[r²SCAN+rVV10] a bilayer of WSSe (Se-W-S from the bottom) on WSSe (S-W-Se from the bottom) in AbA BcB stacking, under a vertical pressure of 2 GPa, sites lettered from the bottom, anions in capitals (remark: not checked against measurements): electron transfer from the lower layer to the upper = 1.81 ×10¹² cm⁻²